| compound | symmetry | system | theory | remark | result |
|---|---|---|---|---|---|
| Be–S in 10 nm of Ga21In15N36 | - | - | HSE06 multiphonon and radiative capture coefficients in Shockley-Read-Hall statistics | - | decimal logarithm of the non-radiative Shockley–Read–Hall lifetime -6.31 s |
| rhombohedral Al1 Bi1 O3 | R-3 | - | HSE06 hybrid DFT | - | calculated energy band gap 4.1 eV |
| orthorhombic Cs1 Er1 S4 Si1 | P212121 | - | r2SCAN+rVV10 | 4f moments left out | magnetic moment 0.0 μ_B/atom |
| monoclinic F1 K1 Se2 Zr1 | P21/m | - | HSE06 hybrid DFT | - | calculated smallest direct band-gap energy E_g,dir 1.93 eV |
| Si: silicon with 2 Na and 1 H added, and 1 Si removed, in charge state −1, structure 5e8800 | - | - | Our DFT code (PBEsol) | - | energy relative to the starting structure 0.11 eV |
| Pd4SbP | Cmc21 | (010) surface | RPBE | - | E_ads(dissociated CH4, adjacent fragments, RPBE) 1.37 eV |
| hexagonal La1 Pt2 | P63/mmc | - | r2SCAN meta-GGA | - | magnetic moment 0.0 μ_B/atom |
| rhombohedral Mo6 S8 Sc1 | R-3 | (11-20) surface | r2SCAN meta-GGA | - | surface energy 0.5 J/m^2 |
| monoclinic N1 O2 Pt1 Rh1 | P21/c | - | r2SCAN meta-GGA | - | heat of formation -0.3 eV/atom |
| orthorhombic Na1 O4 Ti1 Y1 | Pnma | - | r2SCAN meta-GGA | - | volume per atom 14 Å3/atom |
| ThRhGe | Cmcm | - | r2SCAN meta-GGA | - | ρ 10.56 g/cm³; atomisation energy per atom 6.07 eV/atom; density of states at the Fermi energy 0.778 per eV per atom |
| GaSb strained by +0.1% | - | - | VASP (mBJ) | - | radiative coefficient B 0.873 10⁻¹⁰ cm³/s; log₁₀ C_n (direct Auger) -29.96 cm⁶/s; lower of the Γ–X and Γ–L valley separations 0.161 eV |
| orthorhombic Li2 O4 Pb1 Zn1 | Pmn21 | - | r2SCAN+rVV10 | - | ρ 6.05 g/cm³; E_compound − E_competing phases 26 meV atom⁻¹; atomisation energy per atom 4.04 eV/atom |
| Ge3S4F4 | P-4 | start: r²SCAN | G0W0 from r2SCAN | - | minimum direct band gap E_g (G0W0 on r2SCAN) 4.97 eV; smallest vertical gap minus band gap by single-shot GW on r2SCAN orbitals 0.04 eV |
| orthorhombic Ba2 Cd1 Pt2 | Immm | - | DFT (PBE) | - | volume per atom 28 Å3/atom |
| rhombohedral Al1 F6 La1 | R-3 | - | r2SCAN+rVV10 | - | volume per atom 11 Å3/atom |